We ran HSE06 on the (101) surface of tetragonal Ta2Ge (space group I4/mcm) (8.0 Å thick film) and found that its work function is 4.0 eV.
We ran PBEsol on the (11-20) surface of rhombohedral Sc4Ru2ZnGa (space group R-3m) (6.9 Å thick film) and found that its surface energy is 1.6 J/m2.
We ran PBEsol on a Sb-on-W substitution (SbW) (next to 4 S and 2 Se) in a sheet of WSSe (doped with 25% antimony) (remark: doubtful) and found that its work function is 5.2 eV.
We ran PBEsol on tetragonal Ta7Nb (space group I4/mmm) and found that its volume is 18 Å³/atom.
We ran PET-MAD-S 1.6 (machine-learned potential) on tetragonal Ca2Zn7In (space group P-4m2) and found that its formation energy is -0.3 eV/atom.
We ran PBEsol on rhombohedral SrMgAgZn (space group R3m) (remark: without LO-TO splitting) and found that its highest zone-center phonon is 272 cm-1.
When the (100) surface of triclinic InAlSe2 (space group P-1) (14.8 Å thick film) is calculated with r2SCAN, the theoretical band gap is 1.2 eV.
When rhombohedral SnGe3Pb5C (space group R3m) is calculated with rVV10, the density of states within about 0.4 eV of the Fermi level is 0.505 states/eV per atom.